First-principles data

gas-phase dissociative ionization e⁻ + AlBr3(NHMe2) → AlBr3 + HNMe2⁺ + 2 e⁻ | r2SCAN-D4//ωB97X-D3(BJ) (remark: not checked against measurements) | thermochemical reaction threshold ΔE(0 K) 9.74 eV
adlayer of Cp on Si-terminated tetragonal MoSi2(112), 1.65 nm² cell | rev-vdW-DF2 (remark: not checked against measurements) | E_form per adsorbate (mean, 0.6 nm⁻², reference states CH₄(g), H₂(g)) 5.01 eV | E_form per adsorbate (mean, 1.2 nm⁻², reference states CH₄(g), H₂(g)) 5.01 eV | E_form per adsorbate (mean, 1.8 nm⁻², reference states CH₄(g), H₂(g)) 5.12 eV | E_form per adsorbate (mean, 2.4 nm⁻², reference states CH₄(g), H₂(g)) 5.14 eV | E_form per adsorbate (mean, 3.0 nm⁻², reference states CH₄(g), H₂(g)) 5.15 eV | E_form per adsorbate (mean, 3.6 nm⁻², reference states CH₄(g), H₂(g)) 5.19 eV
tetragonal (P42/nmc) ZrO2 with Sc on 6.25% of the cation sites and compensating vacancies on 1.56% of the O sites, clamped to the polar phase's (111) plane at -3% biaxial strain, in its own lowest orientation, one quasi-random Zr30Sc2O63 cell | r2SCAN (remark: the same calculation in r2SCAN+rVV10 missed its lab check; the tetragonal cell is distorted, and is tetragonal only on average) | εr^S (static, mean) 26.9 | strain-clamped static relative permittivity normal to the film, c axis at about 55° to the normal 27.5 | lowest eigenvalue of the clamped static dielectric tensor 17.8 | intermediate principal clamped static permittivity ε^S 29.1 | largest principal static relative permittivity ε^S 33.9
Ta substituted at the Mo position in non-crystalline MoN, mean over sites | PBEsol on r2SCAN geometries (remark: not checked against measurements; a learned potential made the glass) | substitution energy with bulk Ta and bulk Mo as reference states -1.05 eV
interstitial H in amorphous Ga-Zn-O with an Ga/Zn atomic ratio of 1/1, 162-atom sample no. 8 | r2SCAN + transition-state theory (remark: a learned potential made the glass; the activation energy is too high, to judge by measurements) | log10 diffusion coefficient (cm²/s) of the defect with charge +1 at T = 100 °C -15.7 | log10 diffusion coefficient (cm²/s) of the defect with charge +1 at T = 200 °C -12.8 | log10 diffusion coefficient (cm²/s) of the defect with charge +1 at T = 300 °C -11.0 | log10 diffusion coefficient (cm²/s) of the defect with charge +1 at T = 400 °C -9.7
isolated slab with 6 metal-atom layers built from bulk P21/c HfO₂ in the (1̄11) orientation, bare, doped with 2 Lu for Hf and 1 O vacancy per 44 Å² cell, dopants in the middle layers | LDA on r2SCAN+rVV10 geometries (remark: not checked against measurements) | solution energy (taking up bixbyite Lu2O3 and giving off monoclinic HfO2) 0.748 eV per Lu | magnitude of the doping-induced change in the vacuum-level step 0.09 eV
amorphous Si₃N₄ surface with 4.3 NH₂ nm⁻² and 4.3 NH nm⁻², MoO2Cl2 adsorbed on a full inhibitor layer of acetylacetone (enol) (bound by Hacac + NH2* → C5H7O2* + NH3; 3.4 per nm²), less one molecule per cell,, 1.16 nm² cell | HSE06-D3(BJ)//r2SCAN+rVV10 (remark: not checked against measurements; one patch of a glass that a learned potential made; the slab has a lower form) | adsorption energy of the intact molecule, negative when bound -0.95 eV
AlMe3 adsorbed on fluorinated monoclinic HfO2(001), with 7.6 bridging F per nm², coverage 0.95 per nm², intact | r2SCAN+rVV10 (remark: not checked against measurements; one of several forms of this termination; counts from the monomer, though the vapour can be largely dimers; the surface is metastable, as it has a lower form) | adsorption energy (negative if bound) -1.77 eV
zinc blende Al0.67Sc0.33N with P on 8.33% of the anion sites, stress-free, one quasi-random Al32Sc16P4N44 cell | r2SCAN (remark: not checked against measurements) | relative energy (wurtzite phase = 0) 104.1 meV per formula unit
nickel monoaluminide [No. 221], cobalt diffusion via vacancies, on Ni's site, paired with a vacancy of Ni | optB86b-vdW on r2SCAN geometries (remark: not checked against measurements) | impurity–vacancy binding energy (positive if attractive) 0.01 eV
adsorbate-free C54-TiSi₂(001) with respect to amorphous SiO₂ with 4.1 surface OH groups/nm², initial uptake of MoCl5 after the inhibitor butanal (100 Pa; a layer with a one-molecule gap in each cell wherever it stays), precursor at 10 Pa | transition-state theory on optB88-vdW//r2SCAN+rVV10 (no better than guessing on published processes) (remark: r2SCAN+rVV10 missed its lab check on sticking probabilities; first steps on ideal surfaces, not a film's selectivity; one patch of a glass that a learned potential made; the slab has a lower form; this approach missed its lab check on selectivity) | log10(rate on TiSi₂(001) / rate on SiO₂) at 250 °C 0.0
clean Si(001)-(2×1) surface, reaction PH3(g) → PH2* + H* (dissociative adsorption; PH2 goes to the Si atom and H to the As atom) at the two atoms of one dimer (bare Si and bare As), 2.36 nm² cell | rev-vdW-DF2//r2SCAN+rVV10 (remark: r2SCAN+rVV10 missed its lab check on barriers; a higher saddle may lie on the way; the adsorbed state is at another site) | activation energy from the adsorbed state 1.19 eV